Computed values

At the HSE12s+SOC level, fergusonite lutetium niobate (C2/c, monoclinic) ([010] axis strained uniaxially by +1%) shows a calculated electronic band gap of 5.60 eV.

According to HSE06+D3, C34H44 (P-1, triclinic) (at a pressure of 1.5 GPa) has a calculated electronic band gap of 2.10 eV.

According to DFT-LDA, MnS (manganese sulfide) (Fm-3m, cubic) (remark: not the ground state) has a calculated electronic band gap of 0.00 eV.

At the OFR2 level, NbW3Mo (Fmm2, orthorhombic) ([010] axis strained uniaxially by +3%) shows a D(E) averaged from about 0.2 eV below to about 0.2 eV above E_F of 0.458 states/eV per atom.